crystal; space group; theory; volume [Å³/atom]
WCr2 intermetallic; Fmmm; DFT-HSE06; 12.8
Sc2AgP2O; C2/m; DFT-PBEsol; 15.6